When orthorhombic Hf2ZrFe (No. 36) is calculated with SevenNet-0 (machine-learned potential), the average volume per atom is 19.7 A^3/atom.